compound; symmetry; method; bulk modulus [GPa]
CaYPS; R3m; DFT (PBEsol); 71
TiNbGe; P-62m; MACE-MPA-0 (machine-learned potential); 184
Sr2RuH6; Fm-3m; DFT-LDA; 57
Sc3NiAl3Si2; P-62m; DFT (PBEsol); 114